DFT results

With DFT (PBEsol), we obtain for AlB6N4P3 (No. 160) a formation enthalpy of -0.5 eV per atom.
With DFT (PBEsol), we obtain for Be3PbS3Se (No. 156) a formation enthalpy of -0.7 eV per atom.
Calculations on Cs4Cd2SeS3 (No. 8) with HSE06 hybrid DFT yield a formation enthalpy of -1.1 eV per atom.
With OFR2, we obtain for SrRuGe3 (No. 107) a formation enthalpy of -0.4 eV per atom.
Calculations on KLaSTe (No. 160) with WC yield a formation enthalpy of -1.7 eV per atom.
With r2SCAN meta-GGA, we obtain for ZrAu (No. 129) a formation enthalpy of -0.6 eV per atom.
With PET-MAD-S 1.6+D3(BJ) (machine-learned potential), we obtain for Rb2HfCl4Br2 (No. 139) a formation enthalpy of -2.3 eV per atom.
With r2SCAN+D3(BJ), we obtain for C3IN (P21/m) a formation enthalpy of 0.7 eV per atom.
Calculations on NaInRuH6 (P312) with SevenNet-0+D3(BJ) (machine-learned potential) yield a formation enthalpy of -0.2 eV per atom.
Calculations on Sn2Pb2SSe2Te (Pmm2) with optB86b-vdW yield a formation enthalpy of -0.5 eV per atom.
Calculations on Ti3NbPd2 (No. 123) with DFT (PBEsol) yield a formation enthalpy of -0.4 eV per atom.
With DFT-LDA, we obtain for MgGaScSe2Te2 (No. 5) a formation enthalpy of -0.8 eV per atom.
With SCAN, we obtain for NaZnP (No. 187) a formation enthalpy of -0.5 eV per atom.
With r2SCAN meta-GGA, we obtain for YCoNi3Sn (No. 10) (remark: doubtful: a missing or small moment may come from starting with too little spin, or none) a formation enthalpy of -0.3 eV per atom.
With DFT-LDA, we obtain for ReVS3Se (No. 156) a formation enthalpy of -0.7 eV per atom.
Calculations on V4InAlC2 (No. 187) with r2SCAN meta-GGA yield a formation enthalpy of -0.5 eV per atom.
Calculations on Pt10CuNi (Imm2) with r2SCAN meta-GGA (remark: doubtful) yield a formation enthalpy of 0.0 eV per atom.
With r2SCAN meta-GGA, we obtain for Cd2MgS2Te (No. 44) a formation enthalpy of -0.9 eV per atom.
Calculations on AgZrZn2 (P4/mmm) with vdW-DF-cx (remark: doubtful: it includes the strain energy of another functional's geometry) yield a formation enthalpy of -0.2 eV per atom.
Calculations on Zn5S3Se2 (No. 166) with AM05 (remark: doubtful: it includes the strain energy of another functional's geometry) yield a formation enthalpy of -0.4 eV per atom.
Calculations on PdGaSn (No. 216) with r2SCAN meta-GGA yield a formation enthalpy of -0.4 eV per atom.
Calculations on BaCa2Pb3S6 (C2/m) with DFT-LDA (remark: doubtful: it includes the strain energy of another functional's geometry) yield a formation enthalpy of -1.4 eV per atom.
With PET-OMat-S (machine-learned potential), we obtain for Ti2Nb4Ni5Ru (No. 107) a formation enthalpy of -0.2 eV per atom.
Calculations on Cs2Li4Br3Cl3 (No. 23) with PET-OMAD-S (machine-learned potential) yield a formation enthalpy of -1.8 eV per atom.
Calculations on AuGaSSe (No. 24) with HSE06 hybrid DFT yield a formation enthalpy of -0.4 eV per atom.
Calculations on Pb2CdSnTe4 (No. 166) with BEEF-vdW yield a formation enthalpy of -0.4 eV per atom.
With DFT-LDA, we obtain for SnSi4 (No. 12) (remark: doubtful: it includes the strain energy of another functional's geometry) a formation enthalpy of 0.1 eV per atom.
With r2SCAN meta-GGA, we obtain for Mg6CdO7 (No. 71) a formation enthalpy of -2.7 eV per atom.
With r2SCAN meta-GGA, we obtain for BaV2F6 (No. 162) (remark: not the ground state) a formation enthalpy of -3.4 eV per atom.
Calculations on Cd4HgS2Se3 (No. 160) with PET-OMAD-S (machine-learned potential) yield a formation enthalpy of -0.5 eV per atom.
With PET-MAD-S 1.6 (machine-learned potential), we obtain for Sc3InGa2N6 (No. 47) a formation enthalpy of -1.1 eV per atom.
With HSE06 hybrid DFT, we obtain for K2Na2PbO4 (C2/m) a formation enthalpy of -1.2 eV per atom.